Formula & Space group & System & Theory & Rigidity modulus [GPa] & Young's modulus E [GPa] & experiment \\
\hline
cubic ZrOS & - & - & r²SCAN+rVV10 & 59 & 157 & - \\
Cu$_{2}$CrO$_{5}$ (copper chromium oxide) & C2/c & - & r²SCAN+U & 38 & 100 & - \\
Pt$_{2}$K$_{2}$Rb$_{7}$C$_{4}$I$_{5}$ & C2/m & - & r²SCAN+rVV10 & 10 & 25 & - \\
NaLiHgO$_{2}$ (sodium lithium mercury oxide) & P4/nmm & - & DFT-r2SCAN & 9 & 25 & - \\
Fe-Rh-Ga compound Fe$_{7}$Rh$_{4}$Ga & P$\bar{3}$m1 & - & DFT-r2SCAN & 92 & 239 & - \\
Fe-Co-Ga compound FeCo$_{2}$Ga$_{4}$ & Cmmm & - & DFT-r2SCAN & 71 & 179 & - \\
TaCo$_{3}$B$_{2}$ (tantalum cobalt boride) & P2$_{1}$/m & - & DFT-r2SCAN & 149 & 379 & - \\
NbMn2AlC2 & P63/mmc & - & DFT-PBEsol & 103 & 265 & - \\
Be$_{9}$BO$_{9}$N & Pmm2 & - & DFT-r2SCAN & 179 & 428 & - \\
AlAsO4 & P3121 & - & DFT-r2SCAN & 27 & 65 & - \\
Lu$_{2}$CuFeO$_{5}$ (lutetium copper iron oxide) & P$\bar{6}$m2 & - & r²SCAN+U & 46 & 126 & - \\
W-Tc compound W$_{4}$Tc & I4/m & - & revTPSS & 157 & 407 & - \\
Y-Ti-Mo-Fe compound YTi$_{3}$Mo$_{2}$Fe$_{12}$ & P$\bar{6}$2m & - & DFT-r2SCAN & 83 & 209 & - \\
Cs-Au-Tl-In compound Cs$_{8}$AuTl$_{3}$In$_{8}$ & R$\bar{3}$c & - & r²SCAN+rVV10 & 8 & 19 & - \\
Hf$_{2}$GaSb$_{3}$ (hafnium gallium antimonide) & P$\bar{4}$m2 & - & DFT-r2SCAN & 66 & 163 & - \\
Li-Ni-Pd compound LiNiPd$_{2}$ & P4/mmm & - & DFT-r2SCAN & 42 & 113 & - \\
Y-Hg compound YHg$_{2}$ & P6/mmm & - & DFT-r2SCAN & 35 & 90 & - \\
Co$_{2}$MnO$_{6}$H & Pmn2$_{1}$ & - & DFT-r2SCAN & 145 & 358 & - \\
Al$_{2}$O$_{3}$ (aluminum oxide) & Amm2 & - & DFT-r2SCAN & 70 & 183 & Al2O3 (phase not stated): shear modulus = 163 GPa (polycrystal, 298 K), Young's modulus = 400 GPa (fiber) \\
Ti-V-Ni compound Ti$_{5}$VNi$_{4}$ & P4/m & nonmagnetic calculation & DFT-r2SCAN & 56.4 & 152 & - \\
CsCuPoTe3 & P212121 & - & r²SCAN+rVV10 & 12 & 29 & - \\
Th-Co-In compound Th$_{2}$Co$_{2}$In & P4/mbm & - & DFT-r2SCAN & 33 & 90 & - \\
Ti3MoAl2 & P-3m1 & - & DFT-r2SCAN & 75.7 & 194 & - \\
NaCd6Al5As4S8 & R3m & - & r²SCAN+rVV10 & 20 & 54 & - \\